Simulation summary

We ran GGA-PBEsol on rhombohedral Nb₂CN in #166 (-2.25% equibiaxial strain in (0001), other strain components zero) and found that its mean distance to the nearest neighbour is 2.164 Å, its shortest distance from C to its first shell of neighbours is 2.160 Å and its longest distance from C to its first shell of neighbours is 2.191 Å. When rhombohedral V₂Mn₃CoGa₂ in #160 is calculated with GGA-PBEsol, the net moment is 0.2 μB/atom. We ran PET-OMat-S (machine-learned potential) on trigonal InGaNAs in #156 (remark: without LO-TO splitting) and found that its top optical phonon is 519 cm-1. When hexagonal ZnSiN₂ in #187 is calculated with GGA-PBE (remark: doubtful), the density of states within about 0.2 eV of the Fermi level is 0.111 states/eV per atom. We ran GGA-PBE on monoclinic HfNb₃N₄ in #8 and found that its volume is 11 Å³/atom. When monoclinic As₄P₃Cl₃ in #7 is calculated with PET-OMAD-S+D3(BJ) (machine-learned potential) (remark: without LO-TO splitting), the top optical phonon is 438 cm-1. We ran DFT-LDA on cubic Sc₄Co₇Ge₆ in #229 (uniaxial strain ε = +0.8% along [111]) and found that its volume is 13 Å³/atom. We ran DFT-LDA on hexagonal FeSi in #191 and found that its density of states within about 0.2 eV of the Fermi level is 0.700 states/eV per atom, its spin polarisation near the Fermi level is -61.43 % and its largest spin moment on one atom is 1.206 μB. We ran GGA-PBE on Ag5CuSn2 in Pmm2 (-2.4% uniaxial strain along [100]) and found that its density of states within about 0.2 eV of the Fermi level is 0.291 states/eV per atom, its energy relative to the unstrained cell is 2.223 meV/atom and its uniaxial stress, positive in tension is -1.594 GPa. When BiOF in Fddd is calculated with r²SCAN, the energy relative to the P4/nmm structure is 37.25 meV/atom. When triclinic Hf₃ZrTi₂N₆ in #2 (+1.6% equibiaxial strain in (001), other strain components zero) is calculated with r²SCAN+SOC, the density of states within about 0.4 eV of the Fermi level is 0.377 states/eV per atom. When sphalerite (ZnS) (uniaxial strain ε = -1% along [111]) is calculated with GW (G0W0@PBE), the calculated smallest direct gap is 3.315 eV. Experiment gives ZnS (sphalerite, F-43m) a band gap of 3.8 eV (p-type). We ran GGA-PBE on orthorhombic ordered Mg₀.₅Zn₀.₅O in #31 and found that its hole mass (harmonic mean over directions) is 0.853 m_e. We ran GGA-PBE on rhombohedral Al₂NP in #160 (+1.5% biaxial strain parallel to (0001)) and found that its lattice constant a is 3.535 Å, its lattice constant c is 17.37 Å, its density is 2.621 g/cm³, its mean distance to the nearest neighbour is 2.051 Å, its shortest distance from N to its first shell of neighbours is 1.912 Å and its longest distance from N to its first shell of neighbours is 2.106 Å. We ran HSE06@PBE on spinel ZnIn₂O₄ (uniaxial strain ε = +1.2% along [001]) and found that its calculated band gap is 2.6 eV. When LiAlTi2O6 in P4/mmm (on the lattice of LiAlZr2O6) is calculated with GGA-PBEsol, the calculated band gap is 0.5 eV.